Computed values

r2SCAN predicts that substitutional lanthanum on an tungsten site in a-W64B20N16 (mean of the per-site values) (remark: a learned potential made the glass) has a Bader charge of La of 1.26 e, a Bader volume of La of 17.5 Å³, a magnetic moment of La of 0 μB and a distance from La to its nearest atom of 2.34 Å. r2SCAN predicts that La diffusing by the vacancy mechanism in ZrN (zirconium mononitride) [Fm-3m] (substituting for Zr, as a complex with a vacant Zr site) has a Bader charge of La (in the lowest state) of 1.45 e, a magnetic moment of La (in the lowest state) of 0 μB, a relaxation volume (in the lowest state) of 7.5 Å³ and a shortest La-N distance (in the lowest state) of 2.44 Å. r2SCAN gives the Zr_La-O_i complex in hexagonal lanthanum(III) oxide [P-3m1] (defect charge +1, at the O position coordinated by 6 lanthanum atoms at 2.73 Å) a Bader charge of La (mean over 2 atoms 3.1 Å from the defect's centre) of 2.12 e, a Bader charge of O (one atom 3.1 Å from the defect's centre) of -1.36 e, a Bader charge of La (one atom 3.4 Å from the defect's centre) of 2.11 e, a Bader charge of O (one atom 3.5 Å from the defect's centre) of -1.36 e, a Bader charge of O (one atom 3.6 Å from the defect's centre) of -1.42 e and a Bader charge of La (one atom 3.7 Å from the defect's centre) of 2.11 e.